Calculated properties

| Crystal | Space group | System | Functional | Remark | Result |
|---|---|---|---|---|---|
| magnesium oxide | - | lithium substitutional on magnesium adjacent to a nitrogen substitutional on oxygen, charge -1, spin 1/2, about C4v symmetry, nucleus: O with 5 Mg at 2.04 to 2.08 Å and 1 Li at 2.17 Å, 3.03 Å from the atom with the most spin, mean of 4 alike | DD-PBE0 on HSE06 geometries | - | ¹⁷O Fermi contact term -4.70 MHz; ¹⁷O anisotropic hfi parameter (A∥ − a)/2 -2.51 MHz; ¹⁷O NQCC 0.49 MHz; net spin within the atom's Voronoi cell 0.013 electrons |
| α-Al2O3 | R-3c | Cl on O's site next to F on O's site, charge +1, spin 1/2, about C1 symmetry, nucleus: O with 4 Al at 1.85 to 1.98 Å, 1.85 Å from the atom with the most spin | DD-PBE0 on HSE06 geometries | this charge is never the stable one | ¹⁷O Fermi contact term -53.9 MHz; ¹⁷O anisotropic hfi parameter (A∥ − a)/2 -3.69 MHz; ¹⁷O NQCC 2.69 MHz; net spin within the atom's Voronoi cell 0.031 electrons |
| anatase titanium dioxide | I41/amd | cobalt substitutional on titanium, charge -1, spin 2, about Cs symmetry, nucleus: O with 2 Ti at 1.87 to 1.88 Å and 1 Co at 2.09 Å, 2.09 Å from the atom with the most spin | HSE06 | - | ¹⁷O Fermi contact term -11.6 MHz; ¹⁷O anisotropic hfi parameter (A∥ − a)/2 -4.03 MHz; ¹⁷O NQCC 1.91 MHz; EFG asymmetry parameter η 0.11; net spin within the atom's Voronoi cell 0.091 electrons; site-projected net spin of s character (PAW sphere) 0.006 electrons |
| beta-gallium oxide | C2/m | beryllium substitutional on gallium adjacent to a beryllium substitutional on gallium, charge -1, spin 1/2, on the Ga site with 4 O at a mean 1.84 Å and the Ga site with 4 O at a mean 1.84 Å, about Cs symmetry, nucleus: O with 1 Be at 1.64 Å and 2 Ga at 1.90 to 1.93 Å, 2.7 Å from the atom with the most spin, mean of 2 alike | r2SCAN on HSE06 geometries | in a test radical the isotropic part was over 25% off the all-electron value | ¹⁷O Fermi contact term -3.42 MHz; ¹⁷O anisotropic hfi parameter (A∥ − a)/2 -5.29 MHz |
| HZO | Pc | lanthanum substitutional on hafnium adjacent to a tungsten substitutional on hafnium, polar orthorhombic phase, Hf and Zr in alternate (001) planes, charge -2, spin 3/2, about C1 symmetry, nucleus: O with 1 W at 2.08 Å, 2 Zr at 2.10 to 2.14 Å and 1 La at 2.29 Å, 2.08 Å from the atom with the most spin | PBEsol on HSE06 geometries | - | ¹⁷O Fermi contact term 1.24 MHz; ¹⁷O anisotropic hfi parameter (A∥ − a)/2 1.41 MHz; ¹⁷O NQCC 2.24 MHz; net spin within the atom's Voronoi cell 0.094 electrons |
| baddeleyite-type hafnium oxide | - | sulfur substitutional on oxygen adjacent to a titanium substitutional on hafnium, charge -1, spin 1/2, on the O site with 3 Hf at a mean 2.08 Å, about C1 symmetry, nucleus: O with 1 Ti at 1.91 Å and 2 Hf at 2.03 to 2.12 Å, 1.91 Å from the atom with the most spin | DD-PBE0 on HSE06 geometries | - | ¹⁷O Fermi contact term 4.78 MHz; ¹⁷O anisotropic hfi parameter (A∥ − a)/2 0.35 MHz; ¹⁷O NQCC -0.86 MHz; net spin within the atom's Voronoi cell -0.001 electrons |
| monoclinic zirconia | P21/c | ruthenium substitutional on zirconium, charge +2, spin 1, about C1 symmetry, nucleus: O with 1 Ru at 1.84 Å and 2 Zr at 2.29 to 2.30 Å, 1.84 Å from the atom with the most spin | HSE06 | the ground state is unsure | ¹⁷O Fermi contact term -10.6 MHz; ¹⁷O anisotropic hfi parameter (A∥ − a)/2 -12.3 MHz; ¹⁷O NQCC -5.66 MHz; EFG asymmetry parameter η 0.23; net spin within the atom's Voronoi cell 0.195 electrons; site-projected net spin of s character (PAW sphere) 0.004 electrons |
| cubic yttrium oxide | - | silicon substitutional on yttrium adjacent to an oxygen monovacancy, charge +2, spin 1/2, on the Y site with 6 O at a mean 2.28 Å, about C1 symmetry, nucleus: O with 4 Y at 2.19 to 2.34 Å, 2.19 Å from the atom with the most spin | r2SCAN on HSE06 geometries | in a test radical the isotropic part was over 25% off the all-electron value | ¹⁷O Fermi contact term -22.2 MHz; ¹⁷O anisotropic hfi parameter (A∥ − a)/2 -5.11 MHz |
| rutile germanium dioxide | - | platinum substitutional on germanium, charge +1, spin 1/2, about D2h symmetry, nucleus: O with 1 Pt at 1.91 Å and 2 Ge at 1.92 Å, 1.91 Å from the atom with the most spin, mean of 2 alike | PBEsol on HSE06 geometries | - | ¹⁷O Fermi contact term -5.16 MHz; ¹⁷O anisotropic hfi parameter (A∥ − a)/2 -18.3 MHz; net spin within the atom's Voronoi cell 0.115 electrons |
| alpha-quartz silica | - | bismuth substitutional on silicon, charge 0, spin 1/2, about C1 symmetry, nucleus: O with 1 Si at 1.61 Å and 1 Bi at 2.02 Å, 3.38 Å from the atom with the most spin | HSE06 | - | ¹⁷O Fermi contact term -50.3 MHz; ¹⁷O anisotropic hfi parameter (A∥ − a)/2 -18.6 MHz; ¹⁷O NQCC -5.90 MHz; EFG asymmetry parameter η 0.57; net spin within the atom's Voronoi cell 0.101 electrons; site-projected net spin of s character (PAW sphere) 0.006 electrons |
| hafnium silicate | I41/amd | silicon-on-hafnium antisite adjacent to interstitial hydrogen, charge +2, spin 1/2, about C1 symmetry, nucleus: O with 1 Si at 1.58 Å, 1 H at 1.81 Å and 1 Hf at 2.10 Å, 2.55 Å from the atom with the most spin | r2SCAN on HSE06 geometries | in a test radical the isotropic part was over 25% off the all-electron value | ¹⁷O Fermi contact term -14.8 MHz; ¹⁷O anisotropic hfi parameter (A∥ − a)/2 -15.5 MHz |